Computed values

* (001) orthorhombic Co-Ni-Al compound CoNiAl2 surface in Cmcm, film thickness 6.1 Å: DFT (PBE) surface energy 1.73 J/m2